First-principles data

## cesium lead tribromide (#63), (100) slab, t_film = 8.9 Å
r2SCAN results
calculated VBM–CBM gap: 3.1 eV

## Pb7S3Se4 (#12), point defect Cl_S (site 1 of 2), 1 out of 9
PBEsol results
energy of substitution: -0.3 eV

## Al8MgSr3 (#160), point defect Sn_Al (site 2 of 4), 1 out of 32
r2SCAN+D3(BJ)+SOC results
remark: doubtful: it includes the strain energy of another functional's geometry
energy of substitution: -0.5 eV

## cesium monouranate (#139)
HSEsol results
calculated VBM–CBM gap: 3.7 eV

## In3Al3As4Sb2 (Cm), Pb substituting for In (next to 2 As and 2 Sb), 1 in 9
PBEsol results
remark: doubtful
energy of substitution: 1.0 eV

## AuEuAs (#194), point defect P_As, 1 out of 8
PBEsol results
average DOS within approximately ±0.4 eV of the Fermi level: 2.198 states/eV per atom
spin polarisation near the Fermi level: 94.90 %
net magnetic moment of the simulation cell (spin only): 55.94 μB
maximum site-projected spin moment: 6.831 μB

## W3Mo2S7Se3 (Cm)
vdW-DF3-opt2 results
me*: 0.62 m₀

## Y2La3Se6 (#12), point defect Te_Se (next to 3 Y), 1 out of 18
r2SCAN+D3(BJ) results
length of lattice vector a: 7.287 Å
cell length b: 4.207 Å
cell length c: 20.63 Å
average distance from the dopant site to its 3 nearest neighbors: 2.962 Å
relative change in volume per atom: 1.240 %

## Pt3PdS4 (#84), point defect P_S, 1 out of 16
LDA results
remark: doubtful
net magnetic moment of the simulation cell (spin only): 0.001 μB
maximum site-projected spin moment: 0.000 μB

## HfFeRhAl (F-43m), (110) surface, 10.8 Å film
HSE06 results
remark: doubtful: it includes the strain energy of another functional's geometry
surface energy per unit area: 2.0 J m-2

## ZrAgPO5 (#15), point defect Ge_P, 1 out of 4
AM05 results
remark: doubtful: it includes the strain energy of another functional's geometry
energy of substitution: 3.9 eV

## ordered In0.75Al0.25P0.5Sb0.5 (#6), point defect Se_P (next to 1 Al and 3 In), 1 out of 8
PBEsol results
energy of substitution: 0.2 eV

## Au6Pd2Cr (#12), (010) slab, t_film = 6.0 Å
PBEsol results
remark: not the ground state
surface energy per unit area: 1.5 J m-2

## MnTe2 (P-3m1), sheet, 3 layers
rVV10 results
remark: doubtful
magnetocrystalline anisotropy energy E_MCA (positive favors an easy axis): 0.617 meV atom⁻¹

## SnTi2ZrSe8 (#12)
r2SCAN results
calculated VBM–CBM gap: 0.0 eV

## Cd6S5Se (C222)
PBEsol results
average volume per atom: 25 A^3/atom

## Sc2SbS (Pnma), (001) surface, 6.5 Å film
vdW-DF-cx results
average DOS within approximately ±0.2 eV of the Fermi level: 0.992 states/eV per atom

## ZnAg2Sr (#160)
HSE06 results
remark: doubtful: it includes the strain energy of another functional's geometry
formation energy from the elements: -0.2 eV/atom

## CuAu2Sr (#166), (10-10) slab, t_film = 6.4 Å
HSE06 results
remark: doubtful: it includes the strain energy of another functional's geometry
surface energy per unit area: 0.9 J m-2

## RhIrY6O14 (#5)
PBEsol+DMFT results
largest lasting magnetic moment of any d shell in the paramagnetic regime: 0.042 μB
largest unscreened (instantaneous) d-shell local moment: 1.137 μB
ratio of the quasiparticle effective mass to the band mass: 1.002

## ordered Hf0.2Zr0.2Ti0.6N (#160)
HSE06 results
average DOS within approximately ±0.4 eV of the Fermi level: 0.309 states/eV per atom

## GaCoCr4S8 (#216), point defect Bi_S (next to 1 Co and 3 Cr), 1 out of 32
r2SCAN results
energy of substitution: 2.6 eV

## cubic barium difluoride, (110) slab, t_film = 8.7 Å
HISS+SOC results
calculated VBM–CBM gap: 8.2 eV
lab value: bulk BaF2 (Fm-3m): band gap = 10.6 eV

## ZnCaGe (#189)
r2SCAN results
formation energy from the elements: -0.6 eV/atom